1. gas-phase reaction Ir(EtCp)(chd) → Ir(CH3)(chd) + cyclo[C(CH2)CHCHCHCH], chd: 1,3-cyclohexadiene: transition-state theory on PBE0-D3(BJ) with Lindemann falloff (remark: the same calculation in ωB97M-V missed its lab check on main-group rates; the saddle lies below the separated products) log10(k/s⁻¹) at 300 °C and 100 Pa N$_{2}$ -17.0
2. inward migration of B at the Si-terminated t-MoSi$_{2}$(112) surface, 1.2 B/nm², most stable surface site → most stable subsurface site within the top 2.15 Å: RPBE + harmonic transition-state theory on rescaled rev-vdW-DF2 geometries and vibrations (remark: not checked against measurements) lg(k/s⁻¹) at 200 °C 10.4, lg(k/s⁻¹) at 300 °C 10.9, lg(k/s⁻¹) at 400 °C 11.2